DFT results

compound; space group; case; theory; theoretical minimum direct band gap [eV]; experimental value
SnPt2S2Se4; C2, #5; 2D slab, 1-layer; HSE06@PBE; 2.513; -
CuPt-ordered GaP0.5As0.5(11-20) surface; R3m, #160; 7.8 Å thick film; PBEsol; 1.569; GaP0.5As0.5 (alloy, F-43m): smallest direct gap 2.04 eV (polycrystal, 1e+17 carriers per cm³, 300 K, electroreflectance)
ordered PbS0.5Te0.5(11-20) surface; P3m1, #156; 6.5 Å thick film; HSE06@PBE; 0.939; -
B3P2N; Cmcm; sheet, 1 layer; LDA; 0.763; -
Al2AsBi; P3m1; (11-20) surface, 8.6 Å film; PBE+D3; 1.180; -
ordered Sn0.5Si0.5O2; Pmn21, #31; -; PBE+D3(BJ); 1.895; -
SnSi2Ge3(010) surface; Imm2, #44; H-capped slab of thickness 12.0 Å; HSE06@PBE; 1.186; -
zinc-blende Si0.5Ge0.5(110) surface; F-43m, #216; H-capped slab of thickness 4.0 Å; HSE06@PBE; 2.841; -
ordered Ag2Se0.5Te0.5(010) surface; Pc, #7; 4.3 Å thick film; PBEsol+D3(BJ); 1.445; -
PtS2; P-3m1, #164; 2D slab, 2L; HSE03; 1.766; -
ordered Mg0.6Zn0.4O(010) surface; Immm, #71; 6.4 Å thick film; PBE+D3(BJ); 2.312; -
zinc-blende CuCl(110) surface; -; 9.4 Å thick film; HSE06; 2.741; bulk CuCl (F-43m): band gap 3.4 eV (direct)